Computed values

r2SCAN+rVV10 run on hydroxylated monoclinic ZrO2(001), with 7.5 bridging OH per nm², reaction O-Hf(C5H5)(NMe2)2* + H2O → O-Hf(C5H5)(NMe2)(OH)* + HNMe2 (co-reactant's ligand exchange; following O-H* + HfCp(NMe2)3 → O-Hf(C5H5)(NMe2)2* + HNMe2; the grafted Hf is bonded to two O and one OH of the surface), 1.07 nm² cell finished: new Hf-O bond length in the product = 1.95 Å
HSE run on V_O near the a-La2O3/a-SiO2 interface, 1.2 Å into the amorphous SiO2 from interface 1, total charge 0, reaction: Si-Si + HF → Si-F + H-Si (remark: one path at one site in one model; may include a change elsewhere in the stack; not checked against measurements) finished: Ea (forward) = 1.60 eV
r2SCAN on HSE06 geometries run on β-gallium oxide (space group C2/m), Be-vacancy pair (Be_Ga–V_O), charge 0, spin 1/2, on the Ga site with 4 O at a mean 1.84 Å and the O site with 3 Ga at a mean 1.91 Å, about Cs symmetry, nucleus: O with 4 Ga at 1.88 to 2.07 Å, 2.06 Å from the atom with the most spin (remark: this charge is never the stable one; in a test radical the isotropic part was over 25% off the all-electron value) finished: ¹⁷O hyperfine coupling (Axx + Ayy + Azz)/3 = -139 MHz, anisotropic ¹⁷O hyperfine coupling constant b (A∥ = a + 2b) = -9.48 MHz
PBEsol ΔSCF on r2SCAN+rVV10 geometries run on NH2/NH-terminated β-Si3N4(0001) with 6.0 NH2 nm⁻² and 6.0 NH nm⁻², C atom (in a molecule with no bond to the surface; bonded to N and 3 C; one of 2 alike) of intact adsorbed Mo(NtBu)2(NMe2)2, surface concentration Γ = 0.67 nm⁻² (remark: not checked against measurements) finished: core-level C 1s binding-energy shift (relative to C bonded to N and 3 C in gaseous Mo(NtBu)2(NMe2)2) = -0.40 eV